Simulation summary

r²SCAN+rVV10 predicts that GaEt3 adsorbed on α-cristobalite SiO2(101) with 4.9 single silanols per nm² (coverage 0.61 per nm², intact) (remark: this method missed its lab check) has an adsorption energy E_ads (negative = exothermic) of -1.00 eV.
RPBE-D3//r²SCAN+rVV10 predicts that 3-hexyne adsorbed on Si(100)-(2×1), with one OH and one H on each dimer, and every OH on the same side of the row (coverage 0.85 per nm², intact) (remark: not checked against measurements; at best metastable, as a reacted form is lower in r2SCAN+rVV10) has an adsorption energy E_ads (negative = exothermic) of -0.60 eV.
HSE06-D3//r²SCAN+rVV10 gives NbCl5/hydroxylated m-HfO2(-111), OH density 2.3 nm⁻² terminal and 2.3 nm⁻² bridging (coverage 0.76 per nm², intact) (remark: not checked against measurements; a bond of the surface opens) an adsorption energy E_ads (negative = exothermic) of -3.22 eV.
RPBE//rev-vdW-DF2 predicts that the MoO2Br2 adsorbate on Mo(321) (remark: the same calculation in rev-vdW-DF2 missed its lab check; some starts fell apart, so it may be short-lived) has an E_ads (negative if bound) of -4.41 eV and a formation energy (reference phases: Mo(s), HBr(g), H2O(g), H2(g)) of -5.29 eV.
r²SCAN+rVV10 predicts that ClF3 on F- and NH-terminated β-Si3N4(0001) (6.0 and 6.0 per nm², respectively) (coverage 0.67 per nm², intact) (remark: not checked against measurements) has an adsorption energy E_ads (negative = exothermic) of -0.41 eV.
ωB97M-V//r²SCAN+rVV10 predicts that ZnEt2 adsorbed on GaN(0001), with OH on three in four of the top Ga atoms and H2O on the rest (coverage 0.95 per nm², intact) (remark: not checked against measurements; the slab has an unscreened polarization field; the surface is metastable, as it has a lower form) has an adsorption energy E_ads (negative = exothermic) of -0.59 eV.
vdW-DF2 predicts that BuSH adsorbed on bare NiAl(110) (coverage 1.08 per nm², intact) (remark: the same calculation in r2SCAN+rVV10 missed its lab check) has an adsorption energy E_ads (negative = exothermic) of -0.45 eV.
rev-vdW-DF2 predicts that RuO3 on N-precovered Ru(0001) (5.9 N/nm²) (1.02 nm² cell) (remark: this method missed its lab check on clean surfaces) has an E_ads (negative if bound) of -3.55 eV and an adsorption energy penalty vs. the clean surface (positive = weaker binding) of 1.38 eV.
RPBE-D3//r²SCAN+rVV10 predicts that HCl on the pristine SrO-terminated (001) surface of tetragonal SrTiO3 (coverage 0.83 per nm², intact) (remark: not checked against measurements; the real surface's reconstruction is left out; at best metastable, as a reacted form is lower in r2SCAN+rVV10) has an adsorption energy E_ads (negative = exothermic) of -0.22 eV.
r²SCAN+rVV10//rev-vdW-DF2 predicts that AlH2(iPr-amd) adsorbed on Co(0001) (iPr-amd: N,N'-diisopropylacetamidinate) (remark: the same calculation in rev-vdW-DF2 missed its lab check) has an E_ads (negative if bound) of -2.37 eV and a formation energy (reference phases: Al(s), CH4(g), NH3(g), H2(g)) of 4.80 eV.
ωB97M-V//r²SCAN+rVV10 predicts that Hf(NEt2)4 adsorbed on hydroxylated α-Al2O3(0001), with 15.3 bridging OH per nm² (coverage 0.73 per nm², intact) (remark: not checked against measurements) has an adsorption energy E_ads (negative = exothermic) of -1.40 eV.
vdW-DF2 predicts that Hf(NEt2)4 adsorbed on bare TiN(100) (coverage 0.56 per nm², intact) (remark: the same calculation in r2SCAN+rVV10 missed its lab check) has an adsorption energy E_ads (negative = exothermic) of -0.92 eV.
rev-vdW-DF2//r²SCAN+rVV10 predicts that AlCl3 adsorbed on bare anatase TiO2(101) (coverage 0.86 per nm², intact) (remark: not checked against measurements; counts from the monomer, though the vapour can be largely dimers) has an adsorption energy E_ads (negative = exothermic) of -2.36 eV.
r²SCAN+rVV10//rev-vdW-DF2 gives Mo((CH3)3CN)2(N(CH3)2)2 adsorbed on Si-terminated tetragonal MoSi2(112) (remark: the same calculation in rev-vdW-DF2 missed its lab check) an E_ads (negative if bound) of -3.47 eV and a formation energy (reference phases: Mo(s), CH4(g), NH3(g), H2(g)) of 8.53 eV.